Computed values

- Sc4N3 in I4/mmm: DFT-PBEsol (remark: without LO-TO splitting) highest phonon wavenumber at q = 0 (without LO–TO splitting) 572 cm-1
- Ir3CoSb4Te4 in R3, +1.2% biaxial strain in the (0001) plane: DFT-HSE06 (remark: without LO-TO splitting) highest phonon wavenumber at q = 0 (without LO–TO splitting) 241 cm-1
- AlAg2Sr2 in Immm: HSE12s electronic density of states near the Fermi level (within about 0.2 eV) 0.472 states/eV per atom
- PdCo2Mn in P4mm, at 6 GPa: DFT-r2SCAN relative volume change -3.447 %
- Nb2BAs in P6_3/mmc: MS-PBEl average volume per atom 14.8 Å³/atom
- CdMnSr2O2Se2 in Cm, on the lattice of Sr2MnZnO2Se2: PET-OMat-S (machine-learned potential) highest zone-center phonon frequency of the computed cell 568.3 cm-1
- ordered Sn0.25Si0.75 in Cmcm, -0.75% biaxial strain in the (100) plane: DFT-r2SCAN (remark: doubtful) elastic strain energy 1.254 meV atom⁻¹
- Heusler GaCo2Fe, +1.6% biaxial strain in the (001) plane: HSE03 lowest zone-center optical phonon frequency (negative if imaginary) 188.5 cm-1
- ZnCdO2 in P4/mmm, +3.6% uniaxial strain along [001], other dimensions held: vdW-DF2 lowest zone-center optical phonon frequency (negative if imaginary) -175.7 cm-1
- ordered BaSe0.5S2.5 in C2: DFT-PBEsol (remark: doubtful) static k value 10.2
- Ti2ZrSSe5 in Cm: r2SCAN+rVV10 formation energy -1.43 eV/atom
- CuMgNaF6 in P312: DFT-r2SCAN maximum atom-resolved spin moment 1.228 Bohr magnetons
- ordered Ge0.375Si0.625 in P-43m: DFT-r2SCAN average volume per atom 21.0 Å³/atom
- Cs2KNaOI2 in Immm, +1.2% biaxial strain in the (001) plane: DFT-HSE06 calculated minimum vertical band gap 2.716 eV
- YInNa2IBr5 in P1: DFT-r2SCAN (remark: without LO-TO splitting) highest phonon wavenumber at q = 0 (without LO–TO splitting) 185 cm-1
- Mo2W2S7Se in P3m1, -0.75% biaxial strain in the (0001) plane: GFN1-xTB (tight binding) (remark: doubtful: it relaxed to a cell whose proportions differ from the given one's by over 8%) lowest zone-center optical phonon frequency (negative if imaginary) 14.55 cm-1